Calculated properties

crystal; symmetry; functional; result
SrIrO3; Cmcm; HSE06; "calculated smallest direct band-gap energy E_g,dir 1.51 eV; mass per unit volume 8.92 g cm⁻³; E_compound − E_competing phases 1 meV/atom"
monoclinic Be3SiO5; P21; r²SCAN; calculated smallest direct band-gap energy E_g,dir 7.15 eV